PET-OMat-S (machine-learned potential) run on A15 CoV3, +1% uniaxial strain along [110] finished: total energy per atom referenced to zero strain = 0.854 meV per atom, uniaxial stress σ (positive in tension) = 2.210 GPa
hybrid DFT (HSE06) run on IrN2 (P21/c), -0.75% biaxial strain in the (100) plane (remark: doubtful: two programs disagree under PBEsol) finished: total energy per atom referenced to zero strain = 3.408 meV per atom